Compound & System & Method & ¹³C hyperfine A-tensor eigenvalue closest to zero [MHz] & A(¹³C) principal value (second largest in magnitude) [MHz] & Largest-magnitude principal component of the carbon-13 HFC tensor [MHz] & Core-polarization correction to the ¹³C Fermi-contact hyperfine coupling [MHz] \\
\hline
4H-silicon carbide & vacancy–phosphorus defect pair ($\mathrm{V_{Si}}$–$\mathrm{P_{Si}}$), 4H polytype, charge -2, spin 1/2, on the hexagonal site of Si and the quasi-cubic site of Si, about C1 symmetry, nucleus: C with 4 Si at 1.87 to 1.91 Å, 2.93 Å from the atom with the most spin & HSE06 hybrid DFT & 13.7 & 13.9 & 23.8 & -3.12 \\